DFT results

HSEsol gives the (101) surface of FePt2 (I4/mmm) (13.2 Å film) a work function of 4.85 eV.